1. Sc6ZnAl5 (Cmmm), neutral Al vacancy (site 3 of 3), 36-atom cell, from the pure elements: PET-MAD-S 1.6 (machine-learned potential) formation energy 1.52 eV
2. WMo$_{4}$S$_{5}$Se$_{5}$ (Cm): r2SCAN+D3(BJ) formation energy -0.88 eV/atom
3. WTiSiGe$_{3}$ (C2), neutral vacant tungsten site (VW), 36-atom cell: HSE density of states within about 0.4 eV of the Fermi level 0.291 states/eV per atom
4. MgV4O10 (P-1), neutral V vacancy (6-fold site), 30-atom cell: B3LYP theoretical widest gap near the Fermi level 3.439 eV, theoretical gap between filled and empty levels 3.439 eV, net spin moment of the cell 1 μB, largest spin moment on one atom 0.496 μB
5. T′-lanthanum copper oxide (I4/mmm), rhenium incorporated on the copper sublattice (ReCu), 1 in 5: vdW-DF2 density of states within about 0.4 eV of the Fermi level 0.187 states/eV per atom, spin polarisation near the Fermi level 30.85 %, net spin moment of the cell 0.839 μB, largest spin moment on one atom 0.534 μB
6. TaNbW$_{4}$Mo$_{2}$ (P$\bar{4}$m2), neutral vacant tungsten site (VW) (site 1 of 3), 32-atom cell, from the pure elements: HSE (remark: doubtful: it includes the strain energy of another functional's geometry) formation energy 5.98 eV
7. La$_{2}$CoPtGe$_{4}$ (110) surface (Amm2), 7.6 Å film: vdW-DF work function 3.48 eV
8. lead hexafluorozirconate (PbZrF$_{6}$), film with its surfaces parallel to the (110) planes, about 9 Å thick, with Cl for the outermost F: LDA ionization energy 7.65 eV
9. TaMo$_{8}$ (I4/mmm), tungsten incorporated on the molybdenum sublattice (WMo) (next to 6 Mo and 2 Ta), 1 in 24: optB88-vdW density of states within about 0.4 eV of the Fermi level 0.608 states/eV per atom
10. ScZr$_{3}$Sn$_{2}$ (P$\bar{4}$m2), neutral interstitial carbon (C$_{\mathrm{i}}$), 24-atom cell: GGA-PBEsol density of states within about 0.4 eV of the Fermi level 0.749 states/eV per atom
11. Sr$_{4}$PbS$_{5}$ (100) surface (I4/mmm), 6.3 Å film: r²SCAN ionization energy 3.78 eV
12. Ta$_{3}$Nb$_{5}$C$_{4}$ (P3m1), hafnium incorporated on the tantalum sublattice (HfTa) (site 1 of 3), 1 in 12: r²SCAN density of states within about 0.4 eV of the Fermi level 0.348 states/eV per atom